Relaxed structures from a DFT study of RuO4 adsorbed on bare GaN(10-10)

They can include metastable forms and reference structures, such as a clean host or a free molecule. Learned potentials proposed many of the starting structures, and made any amorphous part.

A slab (Ga48N48O4Ru), relaxed in r2SCAN+rVV10 with the first 48 atoms held:
101
Lattice="10.8451 0 0 -4.9375 9.0948 0 0 0 26" pbc="T T F"
N 8.517 0.959 5
N 0.464 2.475 5
N 3.256 3.991 5
N 6.048 5.507 5
N -2.005 7.022 5
N 0.787 8.538 5
Ga 1.319 0.9 5.248
Ga 4.111 2.416 5.248
Ga 6.903 3.932 5.249
Ga -1.15 5.448 5.248
Ga 1.642 6.963 5.248
Ga 4.434 8.479 5.248
Ga 6.825 0.746 5.797
Ga -1.228 2.262 5.797
Ga 1.564 3.777 5.797
Ga 4.356 5.293 5.797
Ga -3.697 6.809 5.797
Ga -0.904 8.325 5.797
N 3.105 0.939 5.881
N 5.897 2.455 5.882
N -2.155 3.97 5.882
N 0.637 5.486 5.881
N 3.429 7.002 5.881
N -4.624 8.518 5.881
N 7.118 0.207 7.729
N -0.935 1.723 7.729
N 1.857 3.238 7.729
N 4.649 4.754 7.729
N -3.404 6.27 7.729
N -0.612 7.786 7.729
Ga -0.011 0.02 7.779
Ga 2.781 1.536 7.779
Ga 5.574 3.052 7.779
Ga -2.48 4.567 7.779
Ga 0.313 6.083 7.779
Ga 3.105 7.599 7.779
N 1.699 0.199 8.649
Ga 8.215 1.515 8.622
N 4.491 1.715 8.649
Ga 0.163 3.03 8.622
N 7.283 3.232 8.65
Ga 2.955 4.546 8.622
N -0.769 4.747 8.649
Ga 5.747 6.062 8.622
N 2.023 6.262 8.649
Ga -2.306 7.577 8.622
N 4.815 7.778 8.649
Ga 0.486 9.093 8.622
Ga 1.392 0.766 10.491
N 8.52 0.959 10.477
Ga 4.191 2.277 10.502
N 0.464 2.475 10.474
Ga 6.978 3.791 10.511
N 3.255 3.988 10.477
Ga -1.072 5.305 10.507
N 6.052 5.511 10.484
Ga 1.72 6.824 10.511
N -2.003 7.019 10.476
Ga 4.508 8.336 10.502
N 0.783 8.537 10.484
Ga 6.809 0.777 11.348
Ga 4.339 5.324 11.348
N 3.085 0.946 11.395
Ga -1.246 2.312 11.353
N 5.88 2.478 11.403
Ga 1.532 3.82 11.353
N -2.175 4.005 11.398
N 0.619 5.522 11.398
Ga -3.691 6.826 11.372
N 3.419 7.03 11.403
Ga -0.921 8.33 11.371
N -4.619 8.539 11.396
Ga 10.771 0.001 13.241
N 7.127 0.177 13.247
Ga 2.832 1.578 13.241
N 9.9 1.705 13.203
N 1.877 3.237 13.202
N 4.669 4.73 13.247
Ga 5.591 3.02 13.34
Ga -2.434 4.518 13.346
Ga 0.329 6.018 13.346
N -3.371 6.246 13.257
Ga 3.121 7.567 13.34
N -0.609 7.745 13.257
Ga 5.343 0.123 13.879
Ga 8.135 1.659 13.871
Ga 2.877 4.693 13.871
Ga 5.687 6.197 13.879
N 1.679 0.237 14.07
N 4.481 1.701 14.121
Ga 0.143 3.068 14.061
N 7.279 3.231 14.132
N -0.738 4.69 14.124
N 2.025 6.266 14.131
Ga -2.329 7.62 14.058
N 4.832 7.78 14.12
O 0.738 1.978 15.574
O -2.515 7.968 15.919
Ru 1.55 0.474 16.145
O -4.663 8.945 17.043
O 2.759 1.199 17.059

A slab (Ga48N48O4Ru), relaxed in r2SCAN+rVV10 with the first 48 atoms held:
101
Lattice="10.8451 0 0 -4.9375 9.0948 0 0 0 26" pbc="T T F"
N 8.517 0.959 5
N 0.464 2.475 5
N 3.256 3.991 5
N 6.048 5.507 5
N -2.005 7.022 5
N 0.787 8.538 5
Ga 1.319 0.9 5.248
Ga 4.111 2.416 5.248
Ga 6.903 3.932 5.249
Ga -1.15 5.448 5.248
Ga 1.642 6.963 5.248
Ga 4.434 8.479 5.248
Ga 6.825 0.746 5.797
Ga -1.228 2.262 5.797
Ga 1.564 3.777 5.797
Ga 4.356 5.293 5.797
Ga -3.697 6.809 5.797
Ga -0.904 8.325 5.797
N 3.105 0.939 5.881
N 5.897 2.455 5.882
N -2.155 3.97 5.882
N 0.637 5.486 5.881
N 3.429 7.002 5.881
N -4.624 8.518 5.881
N 7.118 0.207 7.729
N -0.935 1.723 7.729
N 1.857 3.238 7.729
N 4.649 4.754 7.729
N -3.404 6.27 7.729
N -0.612 7.786 7.729
Ga -0.011 0.02 7.779
Ga 2.781 1.536 7.779
Ga 5.574 3.052 7.779
Ga -2.48 4.567 7.779
Ga 0.313 6.083 7.779
Ga 3.105 7.599 7.779
N 1.699 0.199 8.649
Ga 8.215 1.515 8.622
N 4.491 1.715 8.649
Ga 0.163 3.03 8.622
N 7.283 3.232 8.65
Ga 2.955 4.546 8.622
N -0.769 4.747 8.649
Ga 5.747 6.062 8.622
N 2.023 6.262 8.649
Ga -2.306 7.577 8.622
N 4.815 7.778 8.649
Ga 0.486 9.093 8.622
Ga 1.412 0.787 10.465
N 8.5 0.948 10.477
Ga 4.195 2.275 10.521
N 0.472 2.487 10.479
Ga 6.969 3.782 10.508
N 3.267 4.001 10.507
Ga -1.064 5.311 10.508
N 6.035 5.49 10.458
Ga 1.718 6.832 10.526
N -1.98 7.027 10.456
Ga 4.476 8.329 10.465
N 0.769 8.544 10.522
Ga 9.574 2.309 11.326
Ga -3.682 6.792 11.305
N -4.617 8.508 11.26
Ga 6.805 0.791 11.408
N 3.074 0.95 11.431
N 5.873 2.491 11.43
Ga 1.546 3.835 11.362
N -2.17 3.995 11.363
Ga 4.376 5.324 11.415
N 0.618 5.536 11.432
N 3.433 7.031 11.433
Ga -0.945 8.322 11.428
Ga 10.792 0.03 12.993
N -3.36 6.195 13.083
N -0.921 1.711 13.158
N 7.106 0.188 13.28
Ga 2.856 1.576 13.292
N 1.892 3.239 13.263
Ga 8.389 4.483 13.299
N 4.721 4.778 13.348
Ga 3.093 7.596 13.331
Ga 5.64 3.025 13.394
Ga 0.301 6.071 13.39
N -0.73 7.756 13.393
Ga 5.32 0.118 13.93
Ga 0.091 3.149 13.872
Ga 2.91 4.717 13.912
N 1.621 0.222 14.035
N 4.887 7.848 14.04
Ga 8.22 1.554 14.145
N 7.341 3.178 14.144
N -0.769 4.719 14.127
Ga 5.856 6.185 14.082
N 4.493 1.721 14.163
N 2.03 6.285 14.154
Ga -2.548 7.517 14.179
O 0.915 0.68 15.212
O 6.842 7.066 15.501
O 8.933 0.562 15.699
Ru 5.476 8.661 15.92
O 5.904 8.306 17.495
